Simulation summary

With r²SCAN, we obtain for NiTa$_{2}$P$_{3}$F$_{3}$ (Cm) a calculated band gap of 0.25 eV.